Computed values

At the GGA-PBEsol level, RbAg₃Te₂ (P-3m1) (remark: without LO-TO splitting) shows a highest optical phonon frequency at Γ of 230 cm-1.
At the SevenNet-l3i5 (machine-learned potential) level, CsLiSO₄ (F-43m) (remark: without LO-TO splitting) shows a highest optical phonon frequency at Γ of 1051 cm-1.
According to SevenNet-0 (machine-learned potential), AlB2-type YSi₂ (ε_[1-100] = +2.4%, uniaxial) (remark: without LO-TO splitting) has a highest optical phonon frequency at Γ of 333 cm-1.
At the GGA-PBEsol level, HfPtCu₂ (P4/mmm) (remark: without LO-TO splitting) shows a highest optical phonon frequency at Γ of 189 cm-1.
At the GGA-PBEsol level, Sc₂AuIn (P4/mmm) (at p = 2 GPa) (remark: doubtful; without LO-TO splitting) shows a highest optical phonon frequency at Γ of 236 cm-1.
At the rev-vdW-DF2 level, TiRuIrAl (F-43m) (remark: without LO-TO splitting) shows a highest optical phonon frequency at Γ of 324 cm-1.
According to r²SCAN, Sc₂InGaN₄ (Cmmm) (remark: without LO-TO splitting) has a highest optical phonon frequency at Γ of 648 cm-1.
At the PET-MAD-S 1.6 (machine-learned potential) level, Ti₄Ga₃ (P6/mmm) (remark: without LO-TO splitting) shows a highest optical phonon frequency at Γ of 350 cm-1.
At the r²SCAN level, SrNiZnAl₂ (I4mm) (remark: without LO-TO splitting) shows a highest optical phonon frequency at Γ of 289 cm-1.
According to r²SCAN, In₂S (Cmcm) (remark: without LO-TO splitting) has a highest optical phonon frequency at Γ of 161 cm-1.
At the GGA-PBEsol level, HfNi₄ (I4/m) (with the lattice vectors of TaNi₄) (remark: without LO-TO splitting) shows a highest optical phonon frequency at Γ of 274 cm-1.
At the r²SCAN level, HgBe₅S₃Se₃ (P3m1) (remark: without LO-TO splitting) shows a highest optical phonon frequency at Γ of 629 cm-1.